r²SCAN run on interstitial Mo in amorphous Hf2Si2O5N2, charge state q = +2, lowest-energy site per supercell, averaged over supercells (remark: a learned potential made the glass) finished: Bader effective charge of Mo, positive for electron loss = 1.51 e, total magnetic moment = 3 μ_B
r2SCAN on r2SCAN+rVV10 geometries run on bare Co(0001), Mo atom (bonded to O and 4 Cl, and to 2 Co of the surface) of intact adsorbed MoOCl4, coverage 1.19 per nm² (remark: at best metastable, as a reacted form is lower; may include a change of magnetic state) finished: Bader charge on core-ionised Mo, counting the hole's positive charge = 1.19 e, local spin magnetic moment on Mo in the core-hole state = 1.59 μ_B, increase in the adsorbate's Bader electron population with the core hole (an overestimate of the charge transfer) = 1.20
r²SCAN run on an extra Mo atom in amorphous La2Si2O7, charge +4, mean over cells (remark: a learned potential made the glass) finished: Mo Bader charge, initial configuration of migration = 2.20 e, net magnetic moment (spin) before the hop = 2 μ_B, d_min(Mo–X), X = any atom, migration initial state = 1.79 angstrom, strain energy of the amorphous host at the initial state of the hop = 10.77 eV
r2SCAN on r2SCAN+rVV10 geometries run on bare Mo(110), surface Mo atom (bonded to 10 Mo, and to N of the adsorbate; 0.1 Å above the adsorbate-free surface's top heavy atom; one of 5 alike) beside reacted W(NtBu)2(NMe2)2 (split into C10H24N3W (on Mo) and C2H6N (on Mo)), coverage 0.65 per nm² (remark: other products may be lower) finished: ground-state Bader charge of Mo = 0.21 e, Bader charge on core-ionised Mo, counting the hole's positive charge = -0.22 e, spread of the Mo 3d5/2 initial-state shifts across like atoms (highest minus lowest) = 0.23 eV
r²SCAN run on Nb4N3 in I4/mmm, vacancy-mediated migration of Mo, replacing niobium, with a niobium-site vacancy as its partner finished: q_Bader(Mo) at the transition state = 1.02 e, magnetic moment of Mo at the transition state = 0 μ_B, saddle-point relaxation volume = -4.8 Å3, shortest Mo–N separation in the transition-state geometry = 2.13 angstrom
r²SCAN run on amorphous SiO2 between Mo(110) electrodes with 1.8 more O per nm², Mo atom (bonded to 1 F at 2.14 Å, 1 O at 2.22 Å and 8 Mo at 2.65 to 3.17 Å; bonded to the added F; in the electrode's outer plane) at interstitial F (1.7 Å into the amorphous SiO2 from the electrode's outer plane) in a stack (remark: one small model of the interface; the stack has a lower, rebuilt form) finished: ground-state Bader charge of Mo = 0.47 e
r²SCAN run on iridium monosilicide in Pnma, vacancy-mediated migration of Mo, Ir-substitutional, in a pair with V_Ir, axes chosen so that c > a > b finished: Q_Bader(Mo), lowest-energy state = 0.61 e, Mo magnetic moment in the lowest-energy configuration = 0.75 μ_B, defect-induced volume change upon relaxation, lowest-energy state = -2.1 Å3, closest Mo-Si contact in the lowest-energy structure = 2.46 angstrom, closest Mo-Ir contact in the lowest-energy structure = 2.74 angstrom
r2SCAN on r2SCAN+rVV10 geometries run on pristine Cu(111), Mo atom (in Cl3Mo; bonded to 3 Cl, and to 4 Cu of the surface) of the adsorbed product of the step MoCl4* → MoCl3* + Cl* (earlier: MoCl5 dissociates at its bond to Cl), at a coverage of 1.14/nm² (remark: the product may have lower forms) finished: ground-state Bader charge of Mo = 1.22 e, Bader charge on core-ionised Mo, counting the hole's positive charge = 0.95 e, ground-state local spin moment of Mo = 2.24 μ_B, local spin magnetic moment on Mo in the core-hole state = 3.06 μ_B, increase in the adsorbate's Bader electron population with the core hole (an overestimate of the charge transfer) = 1.19